First-principles data

At the PBEsol on HSE06 geometries level, a Ga vacancy with added 3 H (charge 0; 2.5 Å into the amorphous InGa3Zn2O8 from the interface; nearest its centre are H at 1.0 Å, O at 1.2 Å and H at 1.4 Å) in a stack of a-HfO2/a-InGa3Zn2O8 stack (remark: atoms' shifts narrowly missed their lab check; one small model of the interface) shows an initial-state In 3d binding-energy shift caused by the defect (one atom 3.2 Å from the defect's centre) of -0.06 eV, an initial-state Zn 2p binding-energy shift caused by the defect (one atom 3.3 Å from the defect's centre) of 0.05 eV, an initial-state Ga 2p binding-energy shift caused by the defect (one atom 3.3 Å from the defect's centre) of -0.30 eV, an initial-state O 1s binding-energy shift caused by the defect (one atom 3.4 Å from the defect's centre) of 0.51 eV, an initial-state Ga 2p binding-energy shift caused by the defect (one atom 3.4 Å from the defect's centre) of 0.32 eV and an initial-state Hf 4f binding-energy shift caused by the defect (one atom 3.5 Å from the defect's centre) of 0.03 eV.